[r2SCAN with spin–orbit coupling] rhombohedral Sr2MnPdO6 [R-3]: magnetocrystalline anisotropy coefficient = 0.051 MJ/m³, magnetocrystalline anisotropy energy = 0.037 meV per magnetic atom
[r²SCAN] BaZr4(PO4)6 [R-3], at 300 K: heat-capacity-weighted anharmonic linewidth (% of frequency) = 3.2
[r2SCAN with spin–orbit coupling] tetragonal ZrCo2Al5 [I4/mmm]: orbital moment μL of Co for spins parallel to the c axis = 0.008 Bohr magnetons, Co orbital magnetic moment (spin quantization axis along a) = 0.009 Bohr magnetons
[r2SCAN with spin–orbit coupling] trigonal WMo2Se4S2 [P3m1], free carriers (electrons) (remark: The undoped crystal's own electrons and holes change the coefficient by 10 μV/K or more up to 10¹⁸ per cm³ at 900 K, and the second set's often at heavier doping and lower temperature too. Those values hang on the gap, and on giving electrons and holes the same relaxation time. r2SCAN usually makes a gap too narrow. HSE06 gives these bands a gap of 1.13 eV): peak thermoelectric power factor per relaxation time at 300 K for a thermopower magnitude of 100 μV/K or more = 5.5 ×10¹⁰ W/(m K² s), peak thermoelectric power factor per relaxation time at 600 K for a thermopower magnitude of 100 μV/K or more = 11 ×10¹⁰ W/(m K² s)
[r²SCAN] Sc4IrPd2Zn [R-3m]: main component Vzz of the EFG tensor at Ir = 2.26 ×10²¹ V/m², Ir quadrupolar asymmetry parameter ηQ = 0.00, modulus of the iridium nuclear quadrupole coupling e²Qq/h = 44.5 MHz, highest NQR transition frequency for Ir = 22.3 MHz
[r²SCAN] hexagonal BeS [P63mc]: largest component of the Pockels tensor = 0.29 pm/V, max. electro-optic FOM (n³r) = 3.16 pm/V
[r2SCAN with spin–orbit coupling] tetragonal Cs2TcICl5 [I4mm]: orbital moment μL of Tc for spins parallel to the c axis = -0.032 Bohr magnetons, Tc orbital magnetic moment (spin quantization axis along a) = 0.019 Bohr magnetons
[r2SCAN shifted to the HSE06 gap] monoclinic K2Ag(CO3)2 [C2/m]: refractive index n (λ = 589 nm) = 1.80